First-principles data

ordered In0.75Ga0.25P (space group P-4m2, No. 115) / DFT-LDA / formation enthalpy -0.25 eV/atom
Nb3W2Al (space group P4/mmm, No. 123) / HISS / theoretical electronic band gap 0.00 eV
Y2S3 (space group Fddd, No. 70) / DFT (r2SCAN) / wavenumber of the lowest-lying optical phonon at the Brillouin zone centre (negative if imaginary) 53.21 cm-1
ZrTi2C (space group Cmmm, No. 65) / SevenNet-l3i5 (machine-learned potential) / cell volume per atom 15.9 Å³ per atom